Simulation summary

Compound; Symmetry; System; Functional; Theoretical energy gap [eV]
Al2GaP3; Immm, No. 71; -; HSE06; 0.00
C5H4Br2OS2; C2/c, No. 15; at 4 GPa; HSE06+D3(BJ); 3.15
In4ScTa2; I4/mmm, No. 139; -; HSE06; 0.00
Al5AsGa2P6; R3m, No. 160; -; r²SCAN+rVV10; 1.59
PZr; P63/mmc, No. 194; -; LDA+U; 0.00
Se6TiVZr; Cm, No. 8; -; PBEsol+DMFT; 0.00
ordered KLi2Sb0.5As0.5; Pmm2, No. 25; -; HSE06; 1.29
C4MoSi2Zr; P3m1, No. 156; P3m1 ordered phase, 10% dissimilar pairs; AM05; 0.00
AgAl2Au6; Fmmm, No. 69; -; HSE06; 0.00
Ge2HfNi; Pmn21, No. 31; (100)-plane biaxial strain: -3%; r²SCAN; 0.00
La3Li3Bi4; I-43d; -; GW (G₀W₀@r²SCAN); 0.65
C4H5N2O3P; P21/c; at 2 GPa; HSE06+D3(BJ); 3.84